[r2SCAN+rVV10 with HSE06 band edges] 2H-MoS2 in P63/mmc, interstitial H, in the growth that favours it most (remark: The perfect crystal gains by a distortion that a defect or a carrier set off in another calculation, so it is probably unstable at 0 K, and these numbers are for the undistorted form): formation energy in the +1 charge state with the Fermi level at the valence band maximum = 1.34 eV, formation energy in the -1 charge state with the Fermi level at the valence band maximum = 3.51 eV
[r²SCAN] MnGa3(001) in P4_2/mnm, top layer a half-occupied layer of Ga, then a half-occupied layer of Ga and MnGa: WF = 4.27 eV
[r²SCAN] ordered HgGeAs0.5P1.5(001) in C2, top layer Hg, then P: WF = 5.01 eV
[r2SCAN+rVV10] NiAs-type ScTe(10-11) in P6_3/mmc, top layer a half-occupied layer of Sc, then Te: surface energy per unit area = 0.97 J m⁻²